{"compound": "Mo1 Ni1", "space_group": "Pmma", "method": "r2SCAN meta-GGA", "density of states within about 0.2 eV of the Fermi level [states/eV per atom]": 0.828, "mean Fermi velocity [10⁵ m/s]": 3.559, "Drude plasma energy (mean over directions) [eV]": 5.424, "resistivity times mean free path, ρλ (mean over directions) [10⁻¹⁶ Ω m²]": 7.962}
{"compound": "C1 Ge1 Mo2", "space_group": "R3m", "system": "same cell size and shape as V2CGe", "method": "r2SCAN meta-GGA", "density of states within about 0.2 eV of the Fermi level [states/eV per atom]": 0.510, "mean Fermi velocity [10⁵ m/s]": 5.241, "Drude plasma energy (mean over directions) [eV]": 6.144, "Drude plasma energy (in the basal plane) [eV]": 6.362, "Drude plasma energy (along c) [eV]": 5.685, "resistivity times mean free path, ρλ (mean over directions) [10⁻¹⁶ Ω m²]": 7.961}